DFT results

formula, space group, case, theory, remark, result
RuSi2Al6, "P-62m, no. 189", -, r²SCAN, -, density of states within about 0.2 eV of the Fermi level 0.285 states/eV per atom
niobium arsenide, "I41md, no. 109", "+2% biaxial strain in (110), no Poisson relaxation", CHGNet 0.3.0 (machine-learned potential), -, "energy relative to the unstrained cell 11.32 meV/atom; mean in-plane stress, positive in tension 4.498 GPa"
ordered Cd0.125Zn0.875S0.5Se0.5, "P3m1, no. 156", -, r²SCAN, -, energy of formation -0.88 eV/atom
TiPtCu4, "F-43m, no. 216", -, HSE06, -, computed band gap 0.00 eV
Be2SnZn2Se5, Imm2, -, mBJ, -, hole mass (harmonic mean over directions) 0.819 m_e
Pt2B, "P63/mmc, no. 194", (0001) in-plane biaxial strain of +0.75%, OFR2, -, volume 12.8 Å³/atom
ordered Sr1.5Ca0.5NBr, "R-3m, no. 166", -, PBEsol, -, elastic Debye temperature 329.8 K
KBaSrO6I, "R3, no. 146", -, PBEsol, -, shear modulus (Hill average) 22.22 GPa; Young's modulus (Hill average) 57.51 GPa; elastic constant C11 73.89 GPa; elastic constant C12 20.35 GPa; elastic constant C13 36.04 GPa
SrLa3Zn2, "P4/mmm, no. 123", -, PBEsol, -, bulk modulus 32 GPa
Mn2OsSi, "Pmmm, no. 47", (100) in-plane biaxial strain of +1.2%, r²SCAN, doubtful, net moment 0.50 μB/atom
Ca3PbF8, "Pm-3m, no. 221", "+1.6% biaxial strain in (001), no Poisson relaxation", r²SCAN, -, "energy relative to the unstrained cell 4.509 meV/atom; mean in-plane stress, positive in tension 3.030 GPa"
Bi3ScS3Te3, Pm, -, PET-OMat-S+D3(BJ) (machine-learned potential), -, bulk modulus 36 GPa
HfZr3Sb2, P1, -, optPBE-vdW, -, energy of formation -0.56 eV/atom
K2LiAgThO4, "Cm, no. 8", -, r²SCAN+D4, -, computed smallest direct gap 3.421 eV
Ca3Mg2Al, "P4/mmm, no. 123", -, HSE06, doubtful: it includes the strain energy of another functional's geometry, energy of formation -0.10 eV/atom
Ta3Mo3Pt2, R32, -, HSE06, -, volume 16.2 Å³/atom
ScIn2AlN4, Amm2, -, PET-OMat-S (machine-learned potential), -, volume 14.3 Å³/atom
Ag2HgSnSe2Te2, "Fmm2, no. 42", -, r²SCAN, -, lattice constant a 8.756 Å; lattice constant b 8.999 Å; lattice constant c 12.61 Å; density 6.340 g/cm³; mean distance to the nearest neighbour 2.672 Å; mean distance from Ag to its 4 nearest neighbours 2.711 Å
lithium antimonide, "Fm-3m, no. 225", [110]–[001] shear strain: +2.4%, optPBE-vdW, without LO-TO splitting, top optical phonon 344 cm-1
Au4CuSn, Cmmm, -, PBEsol, -, bulk modulus 145 GPa
RbCd4P2Bi, "R-3m, no. 166", -, PBEsol, without LO-TO splitting, top optical phonon 261 cm-1
ordered CdS0.8Te0.2, "R3m, no. 160", -, r²SCAN+D3(BJ), doubtful: the gap is so narrow that the bands may be inverted, mean electron mass 0.11 m_e
Cd3Mg2SeTe4, I-4m2, -, CAM-B3LYP, -, volume 33.1 Å³/atom
Ga3AsSb2, P3m1, at 2 GPa, LDA, -, density of states within about 0.2 eV of the Fermi level 0.032 states/eV per atom